Relaxed structures from a DFT study of Sn on Ga's site near the interface of amorphous Al2O3 on amorphous InGa3Zn2O8

They can include metastable forms and reference structures, such as a clean host or a free molecule. Learned potentials proposed many of the starting structures, and made any amorphous part.

A periodic cell (Al104Ga59In20O316SnZn40, charge +1), relaxed in HSE06:
540
Lattice="11 11 0 -11 11 0 0 0 25.3497" pbc="T T T"
Ga -2.639 3.918 0.224
O -3.137 9.354 0.223
O 7.854 9.356 0.224
Ga -2.635 14.908 0.212
O 0.272 9.891 0.276
O 0.267 20.896 0.271
In 2.528 3.896 0.398
In 2.525 14.885 0.412
O -5.382 7.189 0.723
O 5.609 7.193 0.717
Zn -3.469 11.295 0.694
Zn 7.486 11.288 0.671
Zn -7.42 11.682 0.662
Zn 3.591 11.665 0.664
Ga -1.422 9.075 0.925
Ga -5.461 16.239 0.937
Ga 5.539 16.236 0.948
Ga -1.423 20.073 0.911
Ga 3.435 7.33 0.988
Ga 3.432 18.325 0.975
O -2.064 5.476 1.148
O 3.683 5.461 1.123
O -2.051 16.46 1.139
O 3.683 16.46 1.117
In -0.034 6.184 1.223
O 1.507 7.707 1.177
O -5.217 14.174 1.194
O 5.8 14.175 1.208
In -0.027 17.171 1.204
O 1.504 18.708 1.161
O -2.029 2.847 1.615
Zn -0.079 2.884 1.649
O -2.023 13.829 1.591
Zn -0.078 13.863 1.646
O 0.337 0.994 1.727
O 3.279 10.106 1.74
O 0.345 11.979 1.734
O -8.047 13.301 1.669
O 2.985 13.288 1.672
O -7.728 10.135 1.753
Zn -9.563 9.679 1.87
Zn 1.434 9.682 1.886
O -2.026 10.526 2.149
O 8.975 10.517 2.153
O -4.725 11.334 2.187
O 6.279 11.341 2.198
O 0.723 4.487 2.343
O -1.129 7.787 2.328
O 0.757 15.46 2.309
O -1.132 18.772 2.299
Ga -4.965 13.079 2.604
Ga 6.043 13.083 2.624
O -7.08 7.82 2.744
O -5.021 5.508 2.789
Zn -2.703 6.413 2.761
O 3.925 7.808 2.766
O -5.018 16.502 2.776
Zn -2.7 17.386 2.755
O -3.759 7.992 3.127
O 7.252 7.971 3.122
Ga -0.713 11.373 3.128
Ga 10.293 11.373 3.109
Zn -2.357 3.668 3.278
Ga -5.4 7.288 3.308
Ga 5.609 7.272 3.326
Zn -2.327 14.644 3.265
Ga 3.849 9.862 3.45
Ga -8.199 13.006 3.45
Ga -7.171 9.882 3.464
In -3.726 10.001 3.477
In 7.292 9.983 3.453
Ga 2.828 13.002 3.452
O 0.375 9.831 3.595
O 0.363 20.816 3.575
O -6.365 13.518 3.843
O 0.975 17.702 3.844
O 0.948 6.737 3.913
O -3.73 13.421 3.933
O 4.655 13.531 3.87
Zn -6.249 15.552 3.865
Zn 4.777 15.567 3.915
Ga -0.265 19.041 3.91
Ga -0.3 8.079 3.965
O 7.268 13.415 3.976
Ga 1.262 15.799 4.049
Ga 1.25 4.828 4.074
O 2.877 11.342 4.139
O -8.166 11.352 4.154
O -1.006 1.771 4.313
O -2.325 5.23 4.304
Zn 2.8 7.135 4.317
O -1.004 12.813 4.288
O -2.306 16.209 4.292
Zn 2.816 18.12 4.288
O -5.602 9.749 4.395
O 5.425 9.729 4.371
O 1.736 2.953 4.566
O 1.749 13.939 4.559
O 3.098 5.198 4.657
O 3.098 16.187 4.665
O -8.074 8.907 5.019
O 2.972 8.912 5.046
O 8.555 10.631 5.01
O -2.399 10.657 4.966
O -5.901 7.208 5.139
Zn -9.44 10.316 5.113
Zn 1.602 10.327 5.118
O 5.132 7.189 5.163
Ga -2.705 12.502 5.213
Ga 8.303 12.489 5.242
Ga -5.534 13.439 5.543
O -0.983 8.016 5.64
Ga 5.481 13.447 5.573
O -5.102 15.241 5.581
O 5.906 15.255 5.641
O -0.942 18.933 5.583
Zn -0.289 2.893 5.84
O 0.51 4.693 5.817
O 0.512 15.68 5.794
Ga 4.65 8.833 5.946
Zn -0.298 13.884 5.855
Ga -6.421 8.84 5.967
O -4.371 12.15 6.113
In -3.205 5.005 6.2
O 6.644 12.169 6.186
In -3.196 15.941 6.183
Zn 4.786 5.788 6.39
Zn 4.79 16.863 6.427
O -2.23 2.82 6.538
In 2.422 3.85 6.509
O -2.255 13.844 6.501
In 2.43 14.874 6.495
Zn -0.256 6.334 6.589
In 9.148 9.443 6.633
Zn -0.264 17.284 6.59
In -1.891 9.57 6.718
O 0.579 10.292 6.7
O -6.96 13.445 6.727
O 4.028 13.453 6.729
O 0.498 21.264 6.683
O -6.48 10.432 6.987
O 4.61 10.421 6.975
O 7.128 8.94 7.14
O -3.91 9.179 7.257
O 0.952 2.452 7.438
Ga -4.712 10.813 7.369
O -1.817 5.7 7.467
O 1.323 7.07 7.481
O 0.964 13.482 7.457
O -1.853 16.728 7.467
O 1.277 18.046 7.519
Sn 6.486 10.747 7.634
O -4.721 16.912 7.649
O 3.587 5.082 7.729
O -4.709 6.025 7.666
O 3.597 16.099 7.733
O -6.804 8.046 7.785
O 4.237 8.058 7.841
Ga 0.848 8.756 7.789
Zn -9.539 11.565 7.761
Zn 1.459 11.601 7.793
Ga 0.824 19.738 7.797
O 8.552 11.153 8.127
O -2.114 11.266 8.1
Ga -6.578 12.901 8.431
O -0.888 8.846 8.482
Ga 4.386 13.004 8.459
In -2.959 13.202 8.499
In 8.048 13.35 8.532
O -0.927 19.892 8.493
Ga 3.851 9.795 8.632
Zn 2.852 6.676 8.705
Ga -7.156 9.781 8.667
O -4.889 12.158 8.692
Zn 2.847 17.69 8.725
In 6.164 7.7 8.759
In -4.835 7.841 8.792
O 6.104 12.374 8.794
O 2.037 9.534 8.914
O -8.994 9.554 8.875
O -7.877 11.731 8.871
O 3.179 11.718 8.861
Ga -5.553 15.774 8.973
Ga 5.436 15.876 8.983
O -3.872 14.959 9.125
Ga 0.364 2.749 9.197
O -3.88 4.08 9.174
Ga 0.377 13.753 9.227
Zn -2.216 16.096 9.238
Zn -2.25 5.239 9.271
O 5.66 9.86 9.438
O -1.343 14.214 9.543
O 0.18 0.849 9.617
O -1.335 3.26 9.558
O -5.544 9.702 9.64
O -6.537 14.272 9.647
O 0.284 11.879 9.703
O 4.438 14.363 9.669
Ga 9.533 10.928 9.81
Ga -1.394 10.967 9.811
O 1.59 3.954 9.851
O 1.584 14.978 9.876
Ga -1.537 18.918 9.936
O -6.167 6.339 9.983
O 4.879 6.259 9.977
O -3.205 7.296 9.96
Ga -1.494 7.941 9.953
O -3.259 18.346 10
Zn -9.113 11.058 10.348
O -0.907 6.275 10.39
Zn 1.972 11.063 10.375
O -0.975 17.242 10.364
Zn -4.716 11.256 10.565
Zn 6.315 11.401 10.64
O -2.784 12.028 10.57
O 8.232 12.076 10.573
O 2.053 17.92 10.64
O 2.146 6.906 10.652
Ga 3.059 3.333 10.831
Ga 3.052 14.386 10.871
O -1.203 9.503 11.003
O -1.255 20.482 11.007
In 0.738 5.407 11.22
In 0.682 16.412 11.22
O -8.057 9.797 11.313
O 3.072 9.79 11.306
O -8.6 12.729 11.484
O 2.446 12.755 11.511
In -1.811 2.643 11.715
In -1.847 13.608 11.699
Zn -3.151 6.333 11.773
Ga 4.42 6.348 11.776
Zn -3.181 17.31 11.762
Ga 4.448 17.386 11.794
Ga 2.227 8.296 11.901
Ga 2.18 19.278 11.907
O 3.559 4.641 12.046
O 0.003 3.574 12.097
O -5.688 12.018 12.075
O 5.315 12.06 12.122
O -0.025 14.553 12.088
O 3.573 15.687 12.073
O -2.794 4.478 12.163
O -2.812 15.457 12.153
O -4.913 6.935 12.425
O 6.058 6.922 12.414
Zn -7.32 11.121 12.518
Zn 3.694 11.141 12.566
O -0.697 1.07 12.82
Ga 1.083 1.526 12.82
O -0.7 12.058 12.817
Ga 1.074 12.535 12.799
Ga -1.126 9.126 12.862
Ga -1.157 20.101 12.871
O 3.499 7.468 12.994
O -2.49 7.874 12.963
O 0.652 8.347 12.988
O 3.496 18.489 12.987
O -2.512 18.846 12.977
O 0.614 19.329 13.001
O 0.69 5.667 13.314
O 0.649 16.657 13.313
Ga -4.807 12.847 13.423
O -9.008 11.05 13.521
O 1.981 11.042 13.501
Ga 6.21 12.886 13.464
Ga 6.733 8.244 13.555
Ga -4.245 8.261 13.564
O -2.962 13.099 13.619
O 8.053 13.118 13.627
O -4.999 14.657 13.696
O 6.018 14.69 13.714
Zn 4.127 4.127 13.787
O 6.561 10.041 13.794
O -4.424 10.052 13.802
Al -3.17 15.089 13.843
Zn 4.141 15.148 13.798
Al -3.151 4.114 13.851
Al 0.181 4.083 13.875
Al 0.156 15.066 13.865
O 1.397 2.795 14.044
O 1.384 13.791 14.039
Al 0.739 7.089 14.286
Al 0.713 18.073 14.294
O -1.268 10.035 14.453
O 9.72 10.031 14.452
O -1.448 4.042 14.606
Ga -1.546 11.95 14.585
Ga 9.461 11.951 14.588
O -1.466 15.019 14.604
O -3.479 5.627 14.81
Al -7.24 7.515 14.837
Al 3.767 7.509 14.838
O -3.491 16.61 14.802
O 4.221 5.711 15.022
O 4.225 16.724 15.03
O -5.201 7.626 15.11
O 5.787 7.617 15.107
O -7.582 9.314 15.105
O 3.417 9.317 15.095
O -5.465 12.363 15.136
O 5.538 12.37 15.15
Al -8.947 10.48 15.161
Al 2.048 10.48 15.15
O 2.12 6.832 15.292
O -0.64 7.301 15.328
Al -4.503 10.85 15.341
Al 6.498 10.844 15.334
O 2.112 17.823 15.276
O -0.654 18.294 15.345
O 3.33 3.442 15.529
O 3.33 14.446 15.522
Al -5.101 5.808 15.641
Al -5.106 16.795 15.636
Al -2.195 6.507 15.743
Al -2.216 17.504 15.743
Al 1.526 2.527 15.822
Al 1.513 13.522 15.817
O -0.425 1.923 15.874
O 0.862 4.311 15.853
Al 2.562 5.148 15.864
O -2.91 11.386 15.922
O 8.087 11.39 15.915
O -0.427 12.917 15.876
O 0.854 15.306 15.853
Al 2.555 16.146 15.86
Al -1.008 9.008 15.955
O 0.724 9.661 16.037
O 2.338 11.966 16.042
Al -1.016 20.006 15.962
O 0.719 20.662 16.037
O -2.688 8.228 16.105
O -8.662 11.967 16.053
O -2.703 19.228 16.099
Al -6.166 13.707 16.18
Al 4.831 13.718 16.19
Al -1.137 3.576 16.385
Al -1.143 14.571 16.384
O -5.216 9.806 16.541
O 5.781 9.805 16.535
O -5.136 15.136 16.493
O 5.864 15.145 16.498
Al 4.115 9.364 16.744
Al -4.355 8.224 16.755
Al 6.632 8.218 16.753
Al -6.881 9.359 16.753
O -1.941 5.198 16.942
O -1.949 16.192 16.938
O -2.832 2.89 16.963
O -6.902 7.646 17.013
O 4.105 7.651 17.014
O -2.834 13.883 16.97
O -4.247 6.386 17.189
O -4.251 17.381 17.182
Al -3.611 4.441 17.37
Al -3.615 15.433 17.369
Al -2.946 12.222 17.486
Al 8.051 12.228 17.48
O 2.652 5.311 17.609
O -8.042 10.207 17.642
O 2.961 10.21 17.641
O 2.645 16.31 17.605
O -6.599 12.954 17.672
O 4.395 12.961 17.677
O 1.64 2.587 17.766
Al 1.213 9.636 17.77
O 1.637 13.584 17.762
Al 1.211 20.636 17.768
Al -8.225 12.038 17.914
Al 2.773 12.039 17.914
Al 2.938 6.982 18.149
O -0.718 9.136 18.1
Al 2.933 17.979 18.148
O -0.726 20.136 18.094
O -0.574 3.492 18.192
O 1.487 7.973 18.24
O -0.575 14.489 18.191
O 1.481 18.972 18.238
O -4.368 11.626 18.342
O 6.629 11.63 18.337
Al 1.279 15.347 18.349
Al 1.284 4.349 18.353
Al 0.026 1.822 18.525
O -4.063 8.542 18.483
O 6.929 8.539 18.479
O -1.535 11.835 18.479
O 9.462 11.839 18.473
Al 0.025 12.82 18.526
O 0.221 5.748 18.602
O -10.008 11.229 18.574
O 0.996 11.229 18.575
O 0.217 16.746 18.599
Al -3.654 6.842 18.945
Al -1.441 16.077 18.949
Al -3.658 17.84 18.941
Al -1.437 5.08 18.953
Al -0.154 7.454 18.96
Al -0.159 18.452 18.956
O -3.394 4.798 19.091
O -1.907 6.883 19.085
O -3.399 15.796 19.088
O -1.912 17.88 19.079
Al -5.769 12.561 19.217
Al 5.23 12.564 19.22
Al -1.442 10.268 19.338
Al 9.557 10.272 19.332
Al -4.528 10.068 19.401
Al 6.47 10.071 19.394
O -6.192 9.367 19.635
O 4.809 9.369 19.641
O -7.511 11.945 19.668
O 3.49 11.945 19.67
O 3.556 6.803 19.772
O 3.554 17.8 19.769
O 1.981 4.256 20.073
O -4.946 6.448 20.1
O 6.055 6.448 20.102
O -4.944 13.918 20.136
O 6.055 13.922 20.137
O 1.983 15.253 20.068
O 0.575 1.913 20.238
O -2.933 10.102 20.222
O 8.065 10.102 20.215
O 0.577 12.911 20.238
Al -9.914 11.165 20.466
Al 1.085 11.164 20.47
Al -4.763 15.706 20.529
Al 6.237 15.708 20.532
Al -6.002 7.845 20.621
Al 5 7.846 20.626
O -8.805 9.751 20.588
O 2.195 9.753 20.593
O -5.194 11.47 20.628
O 5.811 11.475 20.628
O -1.124 4.713 20.676
O 0.278 7.511 20.68
Al -7.129 10.478 20.669
Al 3.87 10.48 20.671
O -1.126 15.71 20.67
O 0.273 18.51 20.676
Al 3.036 5.506 20.823
O -0.459 10.335 20.764
Al 3.036 16.503 20.822
O -0.46 21.338 20.759
Al 1.399 3.041 21.244
Al 1.403 14.04 21.241
O 4.459 4.606 21.396
O 4.458 15.606 21.401
Al 0.134 5.839 21.528
Al 1.819 8.159 21.53
Al -4.335 12.823 21.482
Al 6.666 12.829 21.482
Al 0.131 16.836 21.523
Al 1.817 19.158 21.523
O -4.66 8.62 21.578
O 6.343 8.618 21.584
O 1.889 6.258 21.922
O -7.317 8.201 21.873
O 3.683 8.202 21.878
Al -3.293 9.585 21.881
Al 7.707 9.588 21.876
O 1.886 17.259 21.917
O -3.726 4.883 22.037
O -2.659 13.35 21.972
O 8.341 13.356 21.975
O -3.725 15.879 22.034
Al -2.036 4.226 22.146
Al -2.036 15.221 22.141
O -9.904 11.415 22.262
O 1.096 11.415 22.266
O -8.227 13.451 22.253
O 2.773 13.453 22.257
O 0.499 3.985 22.392
O 0.499 14.985 22.384
O -6.998 10.933 22.477
O 4.004 10.938 22.478
Al -0.281 10.183 22.581
Al -0.281 21.185 22.575
O -1.81 9.061 22.708
Al -6.779 14.386 22.656
Al 4.221 14.387 22.664
O -1.81 20.063 22.703
O -1.127 6.038 22.765
O -3.801 11.105 22.846
O 7.202 11.106 22.846
O 5.71 13.45 22.849
O -5.291 13.45 22.845
O -1.134 17.035 22.758
O 0.907 8.836 23.035
Al -8.432 11.823 23.033
Al 2.568 11.824 23.036
O 0.907 19.839 23.027
Al -4.347 5.77 23.445
O -5.911 6.408 23.44
O 5.09 6.407 23.438
Al -4.345 16.77 23.44
Al -1.672 7.48 23.539
Al -6.708 7.924 23.473
Al 4.288 7.921 23.479
Al -5.533 10.812 23.509
Al 5.469 10.812 23.505
Al -2.47 12.365 23.458
Al 8.53 12.367 23.458
Al -1.673 18.479 23.528
O -1.68 3.779 23.945
O -0.97 11.476 23.867
O 10.03 11.479 23.862
O -1.673 14.765 23.936
O -3.341 7.114 24.028
O -3.341 18.116 24.025
Al 0.085 3.97 24.063
O -5.534 9.15 24.131
O 5.462 9.152 24.129
Al 0.093 14.957 24.057
O -6.891 14.482 24.415
O 4.11 14.471 24.425
O 2.962 8.026 24.637
O 2.964 19.033 24.631
O 2.154 11.544 24.688
O -8.855 11.552 24.685
O -4.311 4.584 24.832
Al 1.128 8.392 24.776
Al -5.238 13.585 24.763
Al 5.768 13.589 24.77
O -4.305 15.588 24.829
Al 1.126 19.394 24.765
O 5.193 11.85 24.907
O -5.83 11.857 24.897
O -3.418 12.906 24.862
O 7.589 12.912 24.866
O 0.97 5.147 25.01
O -0.66 7.703 24.983
Al -4.351 8.189 25.05
Al 6.644 8.188 25.044
O 0.978 16.141 24.993
O -0.66 18.705 24.97
O 0.553 2.595 25.066
O 0.567 13.585 25.063
Al 0.435 0.753 25.207
Al 0.443 11.743 25.214
